[PBEsol] Nb₂W₂MoC₅ (niobium tungsten molybdenum carbide) in P3m1: volume per atom = 11 Å3/atom
[HISS+SOC] Mg4SnSe2Te3 in R3m, +2% biaxial strain in the (0001) plane: computed bandgap energy = 0.5 eV
[PET-OMat-S (machine-learned potential)] CoAl3 in P63/mmc (remark: without LO-TO splitting): highest-frequency Γ mode without LO–TO splitting = 385 1/cm
[PBEsol] half-Heusler ScAuSn in F4̄3m: formation energy = -0.8 eV per atom
[r2SCAN+rVV10] TiMoTe₄ (titanium molybdenum telluride) in Pmmn: volume per atom = 26 Å3/atom
[PBEsol] YbMn₂Sb₂ (ytterbium manganese antimonide) in P3̄m1: frequency of the lowest Γ-point optical mode (negative values denote imaginary frequencies) = 71.01 1/cm
[evGW0@PBEsol] LaInCu₂O₄ (lanthanum indium copper oxide) in P3̄m1: computed direct gap Eg,dir = 1.956 eV
[PBEsol] intermetallic Pd₂AgSn in Fm3̄m: c44 = 71.86 GPa, Poisson's ratio from the Hill-averaged bulk and shear moduli = 0.426
[MACE-MPA-0 (machine-learned potential)] HfIr₂B₂ (hafnium iridium boride) in I4/mmm, in the unit cell of HfCo₂B₂ (remark: without LO-TO splitting): highest-frequency Γ mode without LO–TO splitting = 1032 1/cm
[AM05+U] Cu₂ZnY₂Se₅ (copper zinc yttrium selenide) in Cm: computed direct gap Eg,dir = 1.413 eV
[HSE06] YCuGa5 in P4/mmm: formation energy = -0.4 eV per atom
[HSE06] PdAl4Si in R-3m: computed bandgap energy = 0.0 eV
[HSE06] intermetallic Y₂PtPd in Fm3̄m: computed bandgap energy = 0.0 eV
[r2SCAN] Mo₆GaGe (molybdenum gallium germanide) in Pm3̄: longitudinal sound speed in the polycrystalline material = 6.529 km/s, transverse elastic wave velocity in the polycrystal = 3.616 km/s, Debye characteristic temperature from elastic data = 485.4 K
[PBEsol] MgHfF₆ (magnesium hafnium fluoride) in Fm3̄m (remark: without LO-TO splitting): highest-frequency Γ mode without LO–TO splitting = 657 1/cm
[WC] BaAg₂Si₂ (barium silver silicide) in I4/mmm: volume per atom = 21 Å3/atom
[PBEsol] Ag₂CuSbSe₄ in I4̄2m, in the unit cell of Ag₂CuSbS₄: density of states within about 0.2 eV of the Fermi energy = 0.224 states/eV per atom
[r2SCAN] RbNa₂TaSe₄ (rubidium sodium tantalum selenide) in I4̄2m, P = 2 GPa: computed bandgap energy = 2.3 eV
[r2SCAN] VAu in P4/mmm: formation energy = 0.1 eV per atom
[SevenNet-0 (machine-learned potential)] Ba2SrCaO8 in Immm: maximum zone-centre phonon frequency ω_max of the modelled cell = 905.1 1/cm
[PBEsol] In₄GaP₃Sb₂ in R3m, P = 2 GPa (remark: without LO-TO splitting): highest-frequency Γ mode without LO–TO splitting = 326 1/cm
[r2SCAN] intermetallic Ti₄Co₂AlGa₅ in I4mm: calculated density = 6.665 g/cc, mean nearest-neighbor separation = 2.614 Å, a-axis lattice constant = 4.010 Å, unit-cell edge length c = 21.23 Å, mean nearest-neighbour (NN) distance of aluminum for a coordination number of 4 = 2.433 Å, mean nearest-neighbour (NN) distance of gallium for a coordination number of 4 = 2.601 Å
[PBEsol] Sc₂S₃ (scandium sulfide) in C2/m, uniaxial strain ∥ [010]: -0.75%: computed bandgap energy = 1.0 eV; vs expt.: unstrained Sc2S3 (Fddd): band gap 2.8 eV
[PBEsol] GaAl2P2As in Imm2: volume per atom = 21 Å3/atom
[TASK] CsRbLi₂Te₂ (cesium rubidium lithium telluride) in P4mm: directional harmonic mean hole mass ⟨1/mh*⟩⁻¹ = 0.873 m_0
[vdW-DF2] Ti3RuCN3 in P4mm: volume per atom = 10 Å3/atom
[TM] KCdSb (potassium cadmium antimonide) in P6₃/mmc: me* = 0.04 m_0
[r2SCAN] intermetallic TiPtCu₂ in P4/mmm: in-plane ρ0 × λ (⊥ c) = 6.735 10⁻¹⁶ Ω m², c-axis resistivity–mean free path product = 9.330 10⁻¹⁶ Ω m²
[LDA (VWN)] B2 CoAl: density of states within about 0.4 eV of the Fermi energy = 0.505 states/eV per atom
[TPSSh] Mg₂In₂IBr₃Cl₂ in Fmmm (remark: doubtful: the cell and its end members may not have kept one structure): ΔE_mix vs. P4/mmm MgInBr₂Cl and P4/mmm MgInI₂Cl = 6.568 meV per atom
[MACE-MPA-0 (machine-learned potential)] Cs2Li2ThO4 in C2/m: frequency of the lowest Γ-point optical mode (negative values denote imaginary frequencies) = 40.71 1/cm
[HSE06] intermetallic Ti₂ZnAl in I4/mmm: frequency of the lowest Γ-point optical mode (negative values denote imaginary frequencies) = 191.8 1/cm